Compound	Symmetry	Case	Method	Electron affinity (EA) [eV]
BeP2(001) slab	P2_1/c, #14	3.4 Å film	HSEsol	4.4